Simulation summary

* Cs4(CN)Br3 in Aem2, element: C: GIPAW in r2SCAN-L, on the structure from r2SCAN mean shift of ¹³C 168.2 ppm, largest span of ¹³C's shielding 379 ppm